Simulation summary

Cu3AuAg2Zn8 (Pm) / DFT-LDA (remark: doubtful: the cell's symmetry or starting geometry may have kept it from a lower structure) / electronic density of states near the Fermi level (within about 0.4 eV) 0.249 states/eV per atom
RuTiBaO6 (P-31m), P = 1.5 GPa / GGA-PBEsol / electronic density of states near the Fermi level (within about 0.4 eV) 0.749 states/eV per atom
VMo3S8 (P-6m2) / r2SCAN+rVV10 / electronic density of states near the Fermi level (within about 0.4 eV) 0.100 states/eV per atom / near-E_F spin polarization -48.91 % / highest spin moment of any atom 0.993 μ_B
ordered IrRh2Al1.5Ga1.5 (Pmmm), under uniaxial strain of +2.4% in the [100] direction / r2SCAN+SOC (remark: doubtful: the average over energy may be far from the value at the Fermi level itself, and can even change the other way) / electronic density of states near the Fermi level (within about 0.4 eV) 0.313 states/eV per atom